Simulation summary

Mn$_{3}$N (11-20) [P-6m2, hexagonal], 5.1 Å film; DFT-PBEsol (remark: doubtful); net magnetic moment μ: 0.29 μ_B/atom
Hf$_{2}$Pd$_{9}$Sn [P4/mmm, tetragonal], Ag substitutional on Pd (site 1 of 4), 1 in 18; DFT (r2SCAN); density of electronic states g(E) within roughly 0.4 eV on either side of the Fermi level: 0.257 states/eV per atom
Sr$_{2}$MnNi$_{3}$Ge$_{4}$ [C222, orthorhombic], Ag substitutional on Ni (5-fold site), 1 in 9; DFT-PBEsol (remark: doubtful: it relaxed to a cell whose proportions differ from the given one's by over 8%); substitution energy E$_{sub}$: 0.68 eV
FeIr$_{4}$Zn [P4/mmm, tetragonal]; DFT-PBEsol (remark: not the ground state); single-crystal elastic constant C13: 181.1 GPa; single-crystal elastic constant C33: 348.4 GPa; single-crystal elastic constant C44: 144.0 GPa; largest atomic spin magnetic moment: 2.177 μ_B; Poisson's ratio (Voigt–Reuss–Hill average): 0.274; longitudinal wave velocity of the polycrystalline aggregate: 4.967 km s⁻¹
PdAu$_{2}$Al$_{6}$ [C2/m, monoclinic], neutral Au vacancy, 45-atom cell; DFT (r2SCAN); density of electronic states g(E) within roughly 0.4 eV on either side of the Fermi level: 0.316 states/eV per atom
BeZnS2 [Pmn21], (100) surface, 10.8 Å film; SCAN (remark: doubtful: it includes the strain energy of another functional's geometry); specific surface energy: 0.57 J/m2
Cr$_{2}$Al [P-3m1, trigonal]; DFT-PBEsol; formation energy per atom: -0.09 eV atom⁻¹; vs expt.: Cr2Al (C11, I4/mmm): formation enthalpy = -32.7 kJ/mol
ordered HfS$_{0.5}$Se$_{1.5}$ [P2/m, monoclinic]; rVV10; formation energy per atom: -1.38 eV atom⁻¹
KTeOF$_{3}$ [P2$_{1}$, monoclinic], neutral F vacancy (site 1 of 3), 24-atom cell; hybrid DFT (HSE06); calculated width of the largest electronic gap close to E$_{F}$: 3.059 eV; calculated HOMO-LUMO gap: 2.116 eV; M$_{tot}$ per cell: 1 μ_B
Ga$_{3}$Al$_{3}$N$_{5}$P [Pm, monoclinic], neutral N vacancy (site 4 of 5), 24-atom cell, from the pure elements; TM (remark: doubtful: it includes the strain energy of another functional's geometry); E$_{f}$: 3.11 eV
W4STe7 [Cm], neutral W vacancy (site 2 of 4), 24-atom cell, from the pure elements; r²SCAN+SOC (remark: doubtful: it includes the strain energy of another functional's geometry); E$_{f}$: 2.18 eV
ScInAl$_{2}$N$_{4}$ (11-20) [P3m1, trigonal], 5.0 Å film; DFT-PBEsol; ionization potential (IP): 4.69 eV